r2SCAN meta-GGA predicts that a Si vacancy with added 2 H near the interface of SiO₂ on Si₀.₇₅Ge₀.₂₅(001) strained to Si (0.9 Å deep in Si₀.₇₅Ge₀.₂₅, measured from interface 1) (remark: one site in one model; one charge is only metastable; includes a wider rearrangement of the stack; the same calculation in HSE06 missed its lab check) has a defect transition level (+1/0) above EV of Si₀.₇₅Ge₀.₂₅ of -1.44 eV.